Task: estimate the PBEsol result for the band of the umbrella of GeH3 bonded to Ge (one mode per cell) at the reacting site after the step GeH4(g) → GeH3* + H* (at the two atoms of one dimer (bare Ge and bare Ge)) on clean, 2×1-reconstructed (001) face of germanium (A_cell = 2.6 nm²) (remark: not checked against measurements; the product may have lower forms; rough, from few k-points).
Answer: infrared intensity (per cell, summed over both in-plane directions) 160 km/mol